Simulation summary

Q: What does DFT-HSE06 give for O on C's site next to a vacancy of Si in 4H-SiC in P63mc (4H polytype, charge -1, spin 1/2, on the hexagonal site of C and the quasi-cubic site of Si, about C1 symmetry, nucleus: C with 4 Si at 1.88 to 1.90 Å, 2.92 Å from the atom with the most spin)?
A: The smallest-magnitude principal value of the ¹³C hyperfine tensor is 16.2 MHz, the ¹³C hyperfine tensor eigenvalue with the second-largest absolute value is 16.3 MHz, the largest-magnitude principal value of the ¹³C hyperfine tensor is 28.2 MHz and the core-polarization contribution to the ¹³C isotropic hyperfine coupling constant is -3.77 MHz.

Task: estimate the DFT-HSE06 result for substitutional Cu in diamond (C) (charge -1, spin 1, about C2v symmetry, nucleus: C with 4 C at 1.54 to 1.56 Å, 2.86 Å from the atom with the most spin, mean of 2 alike).
Answer: smallest-magnitude principal value of the ¹³C hyperfine tensor 4.44 MHz, ¹³C hyperfine tensor eigenvalue with the second-largest absolute value 4.68 MHz, largest-magnitude principal value of the ¹³C hyperfine tensor 6.46 MHz and core-polarization contribution to the ¹³C isotropic hyperfine coupling constant -0.30 MHz